First-principles data

r²SCAN predicts that GeO₂ (C2/c, No. 15) has a hole mass (at 12° from the normal to the bc plane) of 4.0 m_e, a hole mass (along b) of 9.5 m_e and a hole mass (at 12° from c) of 18 m_e.
r²SCAN+rVV10 gives PdPtBr₆ (P3̄1m, No. 162) a hole mass (in the ab plane) of 8.0 m_e and a hole mass (along c) of 3.4 m_e.